DFT results

a free-standing (110) film of 10 cation layers cut from rock salt (Fm-3m) MgO, 2×2 cell, with 2 HF taken up on each face per 50 Å² cell
functional: r2SCAN+rVV10
remark: not checked against measurements; sensitive to the arrangement of H; the k-mesh can miss a band edge
average bulk-based EA of the two surfaces: 1.35 eV

free pair of neutral argon and cadmium atoms, lowest electronic state found, relative to the separate atoms
functional: scalar-relativistic Hartree-Fock
remark: not checked against measurements
pair potential V(r) at r = 1.3 Å: 44.34 eV
pair potential V(r) at r = 1.4 Å: 31.18 eV
pair potential V(r) at r = 1.5 Å: 22.01 eV
pair potential V(r) at r = 1.6 Å: 15.62 eV
pair potential V(r) at r = 1.8 Å: 8.078 eV
pair potential V(r) at r = 2 Å: 4.387 eV

CH$_{3}$NC(CH$_{3}$)NCH$_{2}$ adsorbed on the Ni (111) facet
functional: rev-vdW-DF2
ΔE$_{ZPE}$ upon adsorption: 0.04 eV
Bader net charge Q$_{ads}$: -0.51 e
change in work function due to adsorption of one adsorbate per 0.85 nm²: -1.53 eV
highest adsorbate normal-mode frequency (harmonic approximation): 3070 1/cm

CHClBr + I channel of gas-phase CHClBrI dissociation
functional: CCSD(T)//ωB97X-D3(BJ)
remark: not checked against measurements
bond dissociation energy D_0: 1.88 eV